Compound & Functional & Minimum bond length from adsorbed-species carbon to surface iridium [Å] & Longest intra-adsorbate C-C bond length [Å] & Longest intra-adsorbate C-H bond length [Å] \\
\hline
CHCHCHC adsorbed on the Ir (100) facet & rev-vdW-DF2 & 2.06 & 1.49 & 1.10 \\